DFT results

alpha-Sr2Cu(BO3)2 | r2SCAN (remark: with most of the surface rearranged) | equilibrium crystal shape (ECS) flatness: 1.16 | area fraction of the dominant facet family in the Wulff shape: 27 % | ⟨γ⟩_Wulff: 0.86 J/m^2 | E_f of a 5 nm nanoparticle: -2.536 eV/atom
Ca3Pb2O7 (Cmc21) | r2SCAN | equilibrium crystal shape (ECS) flatness: 1.016 | area fraction of the dominant facet family in the Wulff shape: 28 % | ⟨γ⟩_Wulff: 1.05 J/m^2
Sr3As4 (Fdd2) | r2SCAN+rVV10 | equilibrium crystal shape (ECS) flatness: 1.06 | ⟨γ⟩_Wulff: 0.691 J/m^2
SrGaAsO (P63mc) | r2SCAN | equilibrium crystal shape (ECS) flatness: 1 | ⟨γ⟩_Wulff: 0.778 J/m^2 | E_f of a 5 nm nanoparticle: -1.667 eV/atom
Ag2SiSe2S (Cmc21) | r2SCAN+rVV10 | equilibrium crystal shape (ECS) flatness: 1.633 | area fraction of the dominant facet family in the Wulff shape: 42 % | ⟨γ⟩_Wulff: 0.35 J/m^2
wurtzite-stannite Cu2HgGeS4 (Pmn21) | r2SCAN+rVV10 | equilibrium crystal shape (ECS) flatness: 1.248 | area fraction of the dominant facet family in the Wulff shape: 45 % | ⟨γ⟩_Wulff: 0.48 J/m^2